Calculated properties

r2SCAN meta-GGA gives MnFeB [P4/mbm] a maximum local magnetic moment of 2.75 μB, a magnitude of the spin polarization at the Fermi level of 21 % and an energetic preference for ferromagnetism over the lowest-lying alternative ordering of 52 meV per magnetic atom.
r2SCAN meta-GGA predicts that Ti₄RuGe [I422] has a calculated VBM–CBM gap of 0.00 eV.
r²SCAN+rVV10 gives Ag2ScSbO5 [Imm2] a calculated density of 6.43 g/cm^3, a decomposition energy (negative if stable) of 90 meV/atom, a cohesive energy (E_coh) of 4.78 eV atom⁻¹ and a density of states at the Fermi energy of 0.03 per eV per atom.
r2SCAN meta-GGA predicts that BaWF8 [P21/c] has a calculated density of 5.35 g/cm^3, a decomposition energy (negative if stable) of -34 meV/atom and a cohesive energy (E_coh) of 5.02 eV atom⁻¹.
r²SCAN+rVV10 gives ZrC₂O₅ [P1̄] a total magnetic moment per atom of 0.00 μB per atom.
r2SCAN meta-GGA gives Na₂AgO₂ [Immm] a calculated minimum direct band gap of 0.72 eV.
r2SCAN meta-GGA gives the (201) surface of Pt2Al3Si [P4/nmm] a workfunction of 4.52 eV.
r2SCAN meta-GGA predicts that CaPt₃O₆ [Cmmm] has an average volume per atom of 11.9 Å³ per atom.